DFT results

HfSn₂SiO₈ [Cmm2] (uniaxial [010] strain of -2.25%) was studied in r2SCAN+rVV10, where its hole effective mass (harmonic mean over directions) equals 1.652 m_e.
CsPb2Cl5 [I4/mcm] (at 3 GPa) was studied in GLLB-SC, where its hole effective mass (harmonic mean over directions) equals 1.603 m_e.
A two-dimensional (2D) nanosheet of SnCdSe₂ (+3% uniaxial strain along the shortest lattice vector, other dimensions fixed) was studied in WC, where its hole effective mass (harmonic mean over directions) equals 0.666 m_e.
LaScAl₂O₆ [I-42m] was studied in r²SCAN, where its hole effective mass (harmonic mean over directions) equals 1.063 m_e.
Within DFT-LDA, SnCdO₂ [Cmc2₁] (remark: doubtful: the gap is so narrow that the bands may be inverted) is found to have a hole effective mass (harmonic mean over directions) of 0.575 m_e.
La2PbHfO6 [R-3] (at 3 GPa) was studied in GGA-PBE, where its hole effective mass (harmonic mean over directions) equals 0.889 m_e.
Within GGA-PBEsol, In3Al3P2As4 [Cm] (-0.8% biaxial strain in the (010) plane) is found to have a hole effective mass (harmonic mean over directions) of 0.175 m_e, a strain energy of 1.330 meV per atom and an average in-plane normal stress (+ tensile, − compressive) of -1.074 GPa.
BaSrHf₂O₆ [Fm-3m] (constrained to the BaSrTi₂O₆ lattice) was studied in GGA-PBEsol, where its hole effective mass (harmonic mean over directions) equals 0.549 m_e.
Within AM05, CdZn₇O₈ [Amm2] (constrained to the MgZn₇O₈ lattice) is found to have a hole effective mass (harmonic mean over directions) of 0.373 m_e.
Within DFT-LDA, Pb9TiO11 [P4] (-1.5% biaxial strain in the (001) plane) is found to have a hole effective mass (harmonic mean over directions) of 1.602 m_e.
Sr₂HfTiO₆ [P4/mmm] (uniaxial ε_[100] = +1%, ε⊥ = 0) was studied in GLLB-SC (remark: doubtful), where its hole effective mass (harmonic mean over directions) equals 1.667 m_e.
Pb3SSeTe [Cm] was studied in revTPSS, where its hole effective mass (harmonic mean over directions) equals 0.261 m_e.
Within rev-vdW-DF2, Ge₂ZnO₃ [P4mm] (constrained to the Sn₂ZnO₃ lattice) is found to have a hole effective mass (harmonic mean over directions) of 0.884 m_e.
tricalcium diphosphide [P-3m1] (uniaxial [11-20] strain of +2%) was studied in DFT-LDA, where its hole effective mass (harmonic mean over directions) equals 0.358 m_e, its strain energy equals 1.444 meV per atom and its uniaxial stress (tension positive) equals 1.002 GPa.
magnesium germanium nitride [P3m1] was studied in r2SCAN+D3(BJ) (remark: doubtful), where its hole effective mass (harmonic mean over directions) equals 0.662 m_e.
Ge5SiN8 [F-43m] was studied in PBE+D3(BJ), where its hole effective mass (harmonic mean over directions) equals 0.696 m_e.
Within BLYP, a two-dimensional (2D) nanosheet of Ga₄TeSeS₂ is found to have a hole effective mass (harmonic mean over directions) of 0.251 m_e.
GaAl₂PAs₂ [Cm] (biaxially strained by -0.75% in the (001) plane) was studied in GGA-PBEsol, where its hole effective mass (harmonic mean over directions) equals 0.226 m_e, its strain energy equals 1.132 meV per atom and its average in-plane normal stress (+ tensile, − compressive) equals -1.032 GPa.
Within PBEsol+U, cubic calcium titanium trioxide [Pm-3m] (remark: doubtful) is found to have a hole effective mass (harmonic mean over directions) of 1.132 m_e.
Within LAK, Tl₆SiGeF₁₄ [Cmmm] (under 1.5 GPa) is found to have a hole effective mass (harmonic mean over directions) of 1.174 m_e.
Within GGA-PBEsol, Ag₅SbS₄ [Cmc2₁] (biaxially strained by +2% in the (010) plane) (remark: doubtful) is found to have a hole effective mass (harmonic mean over directions) of 2.089 m_e.
scandium orthoniobate [Cmmm] was studied in GGA-PBE, where its hole effective mass (harmonic mean over directions) equals 2.193 m_e, its VRH shear modulus G equals 90.14 GPa, its Young's modulus (Voigt–Reuss–Hill average) equals 232.3 GPa, its Poisson's ratio (Voigt–Reuss–Hill average) equals 0.289 and its longitudinal sound velocity vl (polycrystalline) equals 8.116 km/s.
Within BLYP, CaMgOS [Cm] is found to have a hole effective mass (harmonic mean over directions) of 1.130 m_e.
Within DFT-LDA, LaScO3 [C2/m] (at 6 GPa) (remark: doubtful) is found to have a hole effective mass (harmonic mean over directions) of 2.485 m_e.
bismuth selenide chloride [Pnma] (under +1.12% shear between [010] and [001]) was studied in PBE+D3(BJ), where its hole effective mass (harmonic mean over directions) equals 1.101 m_e, its strain energy equals 0.251 meV per atom and its τ equals 0.226 GPa.
InScN₂ [P3m1] was studied in BLYP (remark: doubtful), where its hole effective mass (harmonic mean over directions) equals 1.103 m_e.
Within GGA-PBEsol, Ge2Si3 [C2/m] is found to have a hole effective mass (harmonic mean over directions) of 0.165 m_e.
AlB₇As₈ [Pmm2] was studied in r2SCAN+D4, where its hole effective mass (harmonic mean over directions) equals 0.378 m_e.
Within LDA+U, CaPbZrTiO6 [Amm2] (remark: doubtful) is found to have a hole effective mass (harmonic mean over directions) of 5.148 m_e.
Within GGA-PBEsol, CdSnMgO3 [Pmm2] is found to have a hole effective mass (harmonic mean over directions) of 1.392 m_e.
A sheet of HfSn3Se6S2 was studied in GGA-PBEsol (remark: doubtful: the gap is so narrow that the bands may be inverted), where its hole effective mass (harmonic mean over directions) equals 0.435 m_e.
Within MS2, GaAlPAs [R3m] is found to have a hole effective mass (harmonic mean over directions) of 0.267 m_e.